PET-OMat-S (machine-learned potential) gives Al₅Mn₂Sc [No. 139] (under biaxial strain of +0.8% in the (001) plane) a volume of 15.4 Å³ per atom.

r2SCAN meta-GGA predicts that GePb₄Se₂Te₃ [No. 107] has a volume of 31.9 Å³ per atom.